Calculated properties

- tetragonal Pd6Ni3Sb (space group P4/nmm): r2SCAN (remark: the magnetic order is undecided) net magnetic moment μ 0.00 Bohr magnetons per atom
- monoclinic Ni2SbP (space group P21/m): r2SCAN+rVV10 net magnetic moment μ 0.00 Bohr magnetons per atom
- monoclinic GeIrO4 (space group P21/c): r2SCAN theoretical density 9.08 g cm⁻³, ΔE vs. competing phases 28 meV atom⁻¹, cohesion energy 5.08 eV per atom
- hexagonal Fe5Mn (space group P6/mmm): r2SCAN bulk modulus 120 GPa
- Cu4O2(SeO4)F2 (space group C2): r2SCAN+U net magnetic moment μ 0.00 Bohr magnetons per atom
- orthorhombic IrTaSe4 (space group Pmn21): r2SCAN+rVV10 computed E_g 0.33 eV
- orthorhombic LaCmAu2 (space group Pnma): r2SCAN computed E_g 0.00 eV
- trigonal Rh2Ga3FeCu4O11 (space group P3m1): r2SCAN+U mean atomic volume 11.3 Å³ per atom
- monoclinic ScSrO (space group P2/m): r2SCAN ΔE_f -2.09 eV per atom
- cubic RuTlO3 (space group Fd-3m): r2SCAN net magnetic moment μ 0.00 Bohr magnetons per atom
- monoclinic Ta17CrN9(100) surface (space group Cm): r2SCAN surface energy 3.13 J/m^2
- tetragonal AlVTi2 (space group P4/mmm): r2SCAN mean atomic volume 16.1 Å³ per atom
- Sr3MgGeP4 (space group Pnma): r2SCAN mean atomic volume 25.2 Å³ per atom
- rhombohedral Ta2LiH6 (space group R-3m): r2SCAN ΔE_f -0.24 eV per atom
- triclinic Bi2Ba6O11 (space group P1): HSE06 computed E_g (direct) 3.22 eV
- monoclinic Fe2P2O7Cl2 (space group C2): r2SCAN shear modulus of elasticity 10 GPa, Young's modulus E 24 GPa